Computed values

Within HSE, SrH$_{2}$Cl$_{4}$ (Fdd2) is found to have a calculated electronic band gap of 7.0 eV.